First-principles data

Crystal & Symmetry & System & Method & Remark & Result \\
\hline
Y(CO3)2 & C2/c & - & DFT (r2SCAN) & - & V/N 10.9 A^3/atom \\
YMnTeO6 & C2/c & - & r2SCAN+U & - & modulus of elasticity in shear 70 GPa; E 182 GPa \\
Sc4InN3 & P63/mmc & - & hybrid DFT (HSE06) & - & formation enthalpy -1.69 eV atom⁻¹ \\
Ba2SrTeO6 & R-3 & - & an optimally tuned hybrid (PBE-based) & - & tuned SR EXX fraction 25.4 %; spread of the Wannier function used for tuning 1.77 Å² \\
Co5Ga & C2/m & double counting: fixed, kelvin: 300 & r2SCAN+DMFT at 300 K with a fixed double counting & - & proportion of states on the magnetic ions at the poorer edge of the DMFT band gap, defined as 0 if the gap is absent or set by a broad band 0.00 % \\
Tl2CeAg2Te4 & C2/m & - & r2SCAN+rVV10 & - & bulk modulus B 35 GPa \\
Be2Sn2SbP3 & C2 & - & hybrid DFT (HSE06) & - & calculated bandgap 0.98 eV \\
alpha-europium(II) metaborate & - & - & DFT (r2SCAN) & the magnetic order is undecided & maximum atomic magnetic moment μ_max 6.76 μB; μ0M 0.96 T; lowest energy among non-FM spin configurations, referenced to FM 0.0 meV per magnetic atom \\
Cs3GaO3 & C2/m & - & DFT-PBEsol & - & formation enthalpy -1.59 eV atom⁻¹ \\
Tl2SrO2 & R-3m & - & hybrid DFT (HSE06) & - & calculated bandgap 2.42 eV \\
Sr3Ir & Pnma & - & vdW-DF-cx & - & net magnetization 0.00 μB/atom \\
MgPt3 & Pm-3m & - & revTPSS & - & calculated bandgap 0.00 eV \\
(10-11) 9R-barium metasilicate surface & - & - & DFT (r2SCAN) & - & surface energy σ 0.26 J m-2 \\
RbNb(PO4)2 & C2/m & - & hybrid DFT (HSE06) & - & calculated bandgap 4.32 eV \\
Fe2Ni2Ga & R-3m & - & DFT (r2SCAN) & - & modulus of elasticity in shear 56 GPa; E 153 GPa \\
InSn2Te3 & P-3m1 & - & DFT (r2SCAN) & - & bulk modulus B 44 GPa \\